Crystal & Case & Theory & Remark & Result \\
\hline
Co substituting for Ru at the metastable form of the coincidence interface of RuAl(110) with O-terminated α-quartz SiO2(0001) & one solute atom per 1.26 nm², matched at 10:6 surface cells, rotated by 0°, SiO2 strained by 1.1% and -1% & RPBE & not checked against measurements; an idealized interface, with no sites tried inside the SiO2; the partner has distorted; the clean interface may be only metastable; the host has moments that may be an artifact; the interface was relaxed in a higher electronic state; the solute relaxes over 1 Å off that site & lowest segregation energy, referenced to a substitutional site in bulk RuAl (negative values favour segregation) -0.77 eV \\
Ru-substituting Cl at the [001] symmetric tilt Σ5 (210) grain boundary in CsCl-type RuAl & Γ = 1/1.19 atoms/nm² & r²SCAN & not checked against measurements & lowest segregation energy, referenced to a substitutional site in bulk RuAl (negative values favour segregation) -1.38 eV \\
Al-for-Ru substitution at the CSL interface of RuAl(110) and WC-type TaN(0001) (Ta-terminated) & single antisite per 1.51 nm², domain-matched 6:10 in surface cells, rotated 24.7°, residual strain of 1.6% and -0.5% in the TaN & RPBE & not checked against measurements; an idealized interface, with no sites tried inside the TaN & lowest segregation energy, referenced to a substitutional site in bulk RuAl (negative values favour segregation) 0.03 eV \\
ruthenium substituted for aluminum at the coincidence-site-lattice (CSL) interface of RuAl(110) and Ti(0001) & one antisite atom in 1.26 nm², cells matched 10:18 at the surfaces, in-plane twist 5.3°, Ti strains -2.2% and -4.2% & r²SCAN & not checked against measurements; an idealized interface, with no sites tried inside the Ti; a lower structure may exist; a lower, rearranged form isn't counted & lowest segregation energy, referenced to a substitutional site in bulk RuAl (negative values favour segregation) -0.53 eV \\
substitutional Cl on Ru sites at the RuAl(110)/TiN(111) interface (N-terminated TiN) & solute coverage 1 atom per 1.64 nm², 13:21 coincidence cell, 11.3° rotation, TiN strained 1.7% and -1.2% & GGA-PBEsol & not checked against measurements; an idealized interface, with no sites tried inside the TiN & lowest segregation energy, referenced to a substitutional site in bulk RuAl (negative values favour segregation) -1.95 eV \\
S substituting for Al at the coincidence interface of RuAl(110) with Si-terminated 3C-SiC(111) & substituting on the most open Al site, one solute atom per 1.64 nm², matched at 13:20 surface cells, rotated by 16.1°, SiC strained by 0.8% and -1.3% & r²SCAN & not checked against measurements; an idealized interface, with no sites tried inside the SiC; the host has moments that may be an artifact & solute segregation energy, referenced to a substitutional site in bulk RuAl (negative values favour segregation) -0.23 eV \\